compound  space group  case  functional  mean atomic volume [A^3/atom]
Ba-Zr-Al compound BaZrAl₈  C2/m, #12  +2.4% uniaxial strain along [010]  DFT-PBEsol  20.6
Ta₂Nb₂CuAgAl₁₀  I4/mmm, #139  +2% biaxial strain in the (001) plane  PET-MAD-S 1.6 (machine-learned potential)  16.2